First-principles data

Within r²SCAN+rVV10, B1 ErAs(100)/rhombohedral CaCN2(01-12) is found to have a smallest cross-interface atomic separation of 2.35 Å and an interface dipole of 1.38 eV. cubic Lu2Ti2O7(110)/cubic Li2S(110) was studied in r²SCAN+rVV10, where its work of interfacial separation equals 0.71 J/m^2, its smallest cross-interface atomic separation equals 1.87 Å and its interface dipole equals -0.70 eV. Within r²SCAN with HSE06 band edges, GaN(000-1) with a MoNi4 overlayer (remark: this method failed its lab check) is found to have a φBn of 0.93 eV and a φBp of 2.22 eV. Within HSE06+SOC, the junction between InP and In0.625Ga0.375As0.125P0.875 grown on InP(110) is found to have a band offset CBM(second layer) − CBM(first layer) of -0.088 eV, a band offset VBM(first layer) − VBM(second layer) of -0.169 eV, a calculated band gap Eg of the first layer of 1.384 eV and a calculated band gap Eg of the second layer of 1.127 eV. Within r²SCAN+rVV10 with HSE06 band edges, RuAl(110) on a tetragonal zirconia-structured HfO2(001) substrate is found to have a φBn of 1.87 eV. F-43m BN(110) on Im-3m Mo(110) was studied in r²SCAN+rVV10 (remark: an idealized interface; this method failed its lab check), where its inverse interface capacitance 1/Ci (ions frozen) equals -1.5 m²/F and its excess equivalent oxide thickness Δteq at fixed ionic positions equals -0.5 Å. Within r²SCAN+rVV10 with HSE06 band edges, the orthorhombic NdBO3(011)/hexagonal MoS2(0001) heterojunction (remark: 4f levels left out) is found to have a band offset VBM(film) − VBM(substrate) of -0.12 eV and a band offset CBM(film) − CBM(substrate) of 4.86 eV. monoclinic SrGeO3(11-1)/tetragonal Sr3SiO5(100) was studied in r²SCAN+rVV10, where its work of interfacial separation equals 1.18 J/m^2, its smallest cross-interface atomic separation equals 2.38 Å and its interface dipole equals 2.20 eV. Within r²SCAN+rVV10 with HSE06 band edges, Imm2 SrSi6N8(100) on Pmn21 Ag3PS4(100) is found to have a band offset VBM(film) − VBM(substrate) of -0.92 eV and a band offset CBM(film) − CBM(substrate) of 1.23 eV. Measurements on Ni2Si on SiC (4H) find a Schottky barrier for holes of 0.75 eV (Al-implanted p-type, 1e20 cm-3, annealed ohmic contact, thermionic field emission analysis, contact resistivity vs temperature). Measurements on Ni2Si on SiC (6H) find a Schottky barrier for electrons of 1.3 eV (film, low-doped n-type). 6H-SiC(0001) with a Ni2Si overlayer was studied in r²SCAN with HSE06 band edges (remark: this method failed its lab check), where its φBn equals 1.39 eV and its φBp equals 1.52 eV. Within r²SCAN+rVV10 with HSE06 band edges, the trigonal CaCd2P2(10-11)/trigonal SrZn2As2(10-11) heterojunction is found to have a band offset VBM(film) − VBM(substrate) of -0.46 eV and a band offset CBM(film) − CBM(substrate) of 0.07 eV. Within r²SCAN+rVV10 with HSE06 band edges, the A15 W(111)/tetragonal LaOF(101) interface (remark: this method failed a lab check: a barrier's change between two metals on one substrate) is found to have a φBn of 2.35 eV and a φBp of 4.05 eV. Within r²SCAN+rVV10, orthorhombic PdSi(111)/hexagonal CuS(0001) is found to have a work of interfacial separation of 1.50 J/m^2, a smallest cross-interface atomic separation of 2.32 Å and a work function difference (film minus the substrate) of 1.09 eV. hexagonal Ti(0001)/tetragonal Zr3GeO8(101) was studied in r²SCAN+rVV10 (remark: this method failed a lab check: work of separation), where its work of interfacial separation equals 3.21 J/m^2. Lu3Si5 on Si(110) was studied in r2SCAN, where its interface energy equals 0.79 J/m^2. I-42d ZnSnSb2(110) on P-4m2 CdZnTe2(112) [zincblende (110)], fit 2 was studied in HSE06 (remark: not checked against measurements), where its band offset VBM(film) − VBM(substrate) equals 0.77 eV and its band offset CBM(film) − CBM(substrate) equals -0.41 eV. the CsCl-type HoMg(111)/cubic Ge(111) interface was studied in r²SCAN+rVV10 with HSE06 band edges (remark: this method failed a lab check: a barrier's change between two metals on one substrate; 4f levels left out), where its φBn equals 0.39 eV and its φBp equals 0.28 eV. Within r²SCAN+rVV10 with HSE06 band edges, the orthorhombic FeAl6(001)/triclinic In4Sn3O12(001) interface (remark: this method failed a lab check: a barrier's change between two metals on one substrate) is found to have a φBn of -0.90 eV and a φBp of 3.68 eV. Within r2SCAN, In2AsP(110) with a Ba overlayer is found to have an interface energy of -2.30 J/m^2. a W3Tc electrode on a-SiO2 was studied in r2SCAN (remark: a learned potential made the glass), where its effective work function equals 4.299 eV and its electrode work function (WF) after interface cleavage equals 4.339 eV. Within r²SCAN+rVV10 with HSE06 band edges, the orthorhombic CoB(001)/polar orthorhombic ZrO2(100) interface (remark: this method failed a lab check: a barrier's change between two metals on one substrate) is found to have a φBn of 1.70 eV and a φBp of 3.80 eV. Within r²SCAN with hybrid band edges, the interface between a-Ga0.7Zr0.3O1.65 and 4H-SiC (remark: a learned potential made the glass; this method failed a lab check: barrier for electrons) is found to have a conduction band offset (barrier for electrons) of -0.162 eV. the trigonal La2O3(0001)/cubic MgTe2(110) heterojunction was studied in r²SCAN+rVV10 with HSE06 band edges, where its band offset VBM(film) − VBM(substrate) equals -2.08 eV and its band offset CBM(film) − CBM(substrate) equals 1.45 eV. Si(111) with a NiSi2 overlayer, with Zn segregation was studied in r²SCAN with HSE06 band edges (remark: this method failed its lab check), where its φBn equals 0.71 eV and its φBp equals 0.41 eV.